[r2SCAN ΔSCF on r2SCAN+rVV10 geometries] bare Co(0001), surface Co atom (bonded to H and 9 Co, and to C of the adsorbate; 0.1 Å above the adsorbate-free surface's top heavy atom) beside reacted Pt(MeCp)Me3 (split into C7H10Pt (on Co) and 2 × CH3 (on Co)), coverage 1.19 per nm² (remark: its lab check passed, but had no case like this; its calibration, in a metal, may not carry over; other products may be lower; about the mean of a spin-split line): Co 2p3/2 core-electron binding energy (CEBE) from EF on a scale anchored to one measured line = 778.40 eV
[r2SCAN ΔSCF on r2SCAN+rVV10 geometries] Si-terminated bare CoSi2(111) surface (outermost trilayer Si-Co-Si), surface Co atom (bonded to 7 Si, and to N of the adsorbate; 0.6 Å below the adsorbate-free surface's top heavy atom) beside intact adsorbed N2O, adsorbed at an areal density of 0.91/nm² (remark: its lab check passed, but had no case like this; its calibration, in a metal, may not carry over; at best metastable, as a reacted form is lower): Co 2p3/2 core-electron binding energy (CEBE) from EF on a scale anchored to one measured line = 778.61 eV